Simulation summary

formula, space group, case, theory, remark, highest optical phonon frequency at Γ [cm-1]
tetragonal zirconium titanium carbide (ZrTi4C5), #87, -, PBEsol, without LO-TO splitting, 692
orthorhombic barium yttrium aluminum oxide (Ba2YAlO5), #74, at the lattice parameters of Ba2InAlO5, r2SCAN, without LO-TO splitting, 824
cubic CaLaPdCu intermetallic, #216, -, MACE-MPA-0 (machine-learned potential), without LO-TO splitting, 154
hexagonal NaAlNH, #186, -, r2SCAN, without LO-TO splitting, 1665
tetragonal potassium sodium cadmium selenide (KNaCdSe2), #119, -, PBEsol, without LO-TO splitting, 246
InGaAl2P4, P-4m2, -, PET-OMAD-S (machine-learned potential), without LO-TO splitting, 446
monoclinic In3BN2As2, #8, at the lattice parameters of Ga3BN2As2, PBEsol, without LO-TO splitting, 1021
MgLa2SiO6, C2/m, on the lattice of MgLa2TiO6, r2SCAN, without LO-TO splitting, 675
trigonal LaMgAg2In2 intermetallic, #164, -, PBEsol, without LO-TO splitting, 191
tetragonal MgPd2Zn intermetallic, #123, -, PBEsol, without LO-TO splitting, 280
triclinic GaBr2I, #2, at p = 2 GPa, PET-OMat-S+D3(BJ) (machine-learned potential), without LO-TO splitting, 308
hexagonal TaMoPt6 intermetallic, #187, -, SevenNet-0 (machine-learned potential), without LO-TO splitting, 138
Mo2PtCu, Pmm2, -, SevenNet-0 (machine-learned potential), without LO-TO splitting, 198
trigonal NbSTe, #156, at the lattice parameters of VSTe, r²SCAN+rVV10, without LO-TO splitting, 350
orthorhombic Ag2InSn intermetallic, #38, -, r2SCAN, without LO-TO splitting, 146
cubic copper phosphide (Cu2P), #225, -, r2SCAN, without LO-TO splitting, 280